Computed values

We ran r2SCAN+rVV10 on CaSiSeO6 in P312, trigonal (remark: doubtful) and found that its orientationally averaged effective hole mass (harmonic average) is 4.579 m₀. We ran DFT-PBEsol on Ga4AlAs2N3 in P1 (remark: doubtful) and found that its orientationally averaged effective hole mass (harmonic average) is 1.480 m₀. We ran rVV10 on CdGe2O2Br2 in C2/m and found that its orientationally averaged effective hole mass (harmonic average) is 1.311 m₀ and its highest Γ-point phonon frequency of the simulation cell is 474.2 1/cm. We ran mTASK on Ga2Cs2As2O in C2/m, monoclinic (remark: doubtful) and found that its orientationally averaged effective hole mass (harmonic average) is 0.588 m₀. When TiBaAs2O8 in P-3, trigonal is calculated with DFT (r2SCAN) (remark: doubtful), the orientationally averaged effective hole mass (harmonic average) is 1.920 m₀. When Cs3Li3Bi2 in R-3m is calculated with SCAN+rVV10, the orientationally averaged effective hole mass (harmonic average) is 1.212 m₀. When CaBa2Se3 in P-3m1, trigonal is calculated with LMBJ, the orientationally averaged effective hole mass (harmonic average) is 0.654 m₀. When ZrSc2CaO6 in R-3, rhombohedral is calculated with hybrid DFT (HSE06) (remark: doubtful), the orientationally averaged effective hole mass (harmonic average) is 1.162 m₀. We ran DFT-PBEsol on In2Al2GaP4As in Imm2 and found that its orientationally averaged effective hole mass (harmonic average) is 0.330 m₀, its G_H is 39.39 GPa, its VRH Young's modulus is 100.6 GPa, its highest Γ-point phonon frequency of the simulation cell is 432.1 1/cm, its formation energy referenced to the Imm2 phases of In2Al3P4As and In2Ga3P4As is -3.138 meV/atom and its polycrystalline Poisson's ratio ν (Hill average) is 0.277. We ran BEEF-vdW on Zn3PbTeSe3 in Pm, monoclinic (remark: doubtful) and found that its orientationally averaged effective hole mass (harmonic average) is 0.744 m₀. We ran optPBE-vdW on InSc5N6 in P2/m, monoclinic and found that its orientationally averaged effective hole mass (harmonic average) is 0.451 m₀. We ran DFT (LDA) on BaGaAlS4 in P4/nbm and found that its orientationally averaged effective hole mass (harmonic average) is 0.708 m₀.